First-principles data

At the DFT-r2SCAN level, Li3TaO4 (lithium orthotantalate) [C2/m, No. 12] (under biaxial strain of -2% in the (001) plane) shows an energy relative to the unstrained cell of 5.999 meV/atom and a mean in-plane stress, positive in tension of -5.176 GPa.
At the DFT-r2SCAN level, GaAl2N3 [I-4m2, No. 119] ([100] axis strained uniaxially by +2.4%) shows a lowest optical phonon at the zone centre (negative if imaginary) of 223.0 cm⁻¹, a mean lattice thermal conductivity at 300 K of 118.8 W/(m K), a lattice thermal conductivity across the c axis at 300 K of 138.8 W/(m K) and a mean lattice thermal conductivity at 300 K with a single isotope of each element of 124.1 W/(m K).
According to DFT-PBEsol, CsRbCdZnF6 [F-43m, No. 216] (remark: doubtful) has a hole mass (harmonic mean over directions) of 1.052 m_e.
At the HISS level, delta-AuSn [P63/mmc] shows a density of states within about 0.2 eV of the Fermi level of 0.294 states/eV per atom and a mean Fermi velocity of 13.12 10⁵ m/s.
According to DFT-PBEsol, Si3Ge2Sn [P3m1] has a lowest optical phonon at the zone centre (negative if imaginary) of 36.89 cm⁻¹.
At the WC level, Ba2SrLa3Ca6 [I4mm, No. 107] (under biaxial strain of +3% in the (110) plane) shows a density of states within about 0.4 eV of the Fermi level of 1.602 states/eV per atom.
At the PET-MAD-S 1.6 (machine-learned potential) level, Ba2SrSc [P4mm] shows an elastic constant C44 of 11.91 GPa, a Poisson's ratio (Hill average) of 0.228, a longitudinal speed of sound in a polycrystal of 2.685 km/s, a transverse speed of sound in a polycrystal of 1.594 km/s and an elastic Debye temperature of 144.8 K.
At the PET-MAD-S 1.6 (machine-learned potential) level, InSc3Ag2 [P4/mmm] shows a shear modulus (Hill average) of 32.56 GPa, a Young's modulus (Hill average) of 84.74 GPa, an elastic constant C11 of 95.06 GPa, an elastic constant C12 of 55.41 GPa, an elastic constant C13 of 61.28 GPa and an elastic constant C33 of 93.18 GPa.
At the HSE06+D3 level, Sr4Cl3FAt4 [I-42m] shows a density of 5.740 g/cm³, a mean distance to the nearest neighbour of 3.043 Å, a lattice constant a of 6.710 Å, a lattice constant c of 16.91 Å and a mean distance from the Sr site to its first shell of neighbours of 2.728 Å.
According to DFT-PBEsol, CsSrInI6 [P312, No. 149] has a shear modulus (Hill average) of 2.25 GPa, a Young's modulus (Hill average) of 6.19 GPa, an elastic constant C11 of 15.09 GPa, an elastic constant C12 of 10.55 GPa and an elastic constant C13 of 6.89 GPa.
At the MACE-MPA-0 (machine-learned potential) level, NbZn2 [P6/mmm, No. 191] shows a formation energy of -0.02 eV/atom.
At the r2SCAN+rVV10 level, SiSb2Te4 [R-3m, No. 166] shows a volume of 30.4 Å³/atom.
At the DFT-HSE06 level, Rh2ZnAl [Fm-3m, No. 225] shows a lowest optical phonon at the zone centre (negative if imaginary) of 209.5 cm⁻¹.
According to DFT (LDA), In2GaSb3 [P3m1] has a formation energy of -0.08 eV/atom.
According to MS2, SrPdP [I4_1md, No. 109] (uniaxial strain ∥ [100]: -1.5%, transverse dimensions constant) has a density of states within about 0.2 eV of the Fermi level of 0.411 states/eV per atom, an energy relative to the unstrained cell of 2.091 meV/atom and a uniaxial stress, positive in tension of -1.847 GPa.
According to DFT-r2SCAN, Ti3CoIr2Al6 [Cmmm, No. 65] (at 5 GPa) has a density of states within about 0.4 eV of the Fermi level of 0.590 states/eV per atom.
At the SevenNet-l3i5 (machine-learned potential) level, Hf2GaC [R-3m, No. 166] ([11-20] axis strained uniaxially by -1.5%) (remark: without LO-TO splitting) shows a highest zone-center phonon frequency of 505 cm-1.
At the DFT-PBEsol level, AgPbTeF [P4/nmm, No. 129] (at 1.5 GPa) (remark: without LO-TO splitting) shows a highest zone-center phonon frequency of 232 cm-1.
According to PET-OMat-S (machine-learned potential), VMoPtNi [Pmmm] (remark: without LO-TO splitting) has a highest zone-center phonon frequency of 233 cm-1.
According to EAM (force field), MgAg2Al2 [C2/m, No. 12] (at 4.5 GPa) (remark: doubtful: it relaxed to a cell whose proportions differ from the given one's by over 8%) has a lowest optical phonon at the zone centre (negative if imaginary) of 34.41 cm⁻¹.
At the DFT-r2SCAN level, TiCo5 [P-62m] (remark: doubtful) shows a lowest optical phonon at the zone centre (negative if imaginary) of 116.7 cm⁻¹.
At the DFT (LDA) level, Pb2CdO2ICl [Cm, No. 8] shows a bulk modulus of 30 GPa.
At the DFT-PBEsol level, LaScP2 [P4/mmm, No. 123] (in the LaYP2 lattice) shows a density of states within about 0.2 eV of the Fermi level of 0.120 states/eV per atom.
At the RPA@r2SCAN level, VWO2 [R-3m, No. 166] (remark: doubtful: it includes the strain energy of another functional's geometry) shows a formation energy of -1.54 eV/atom.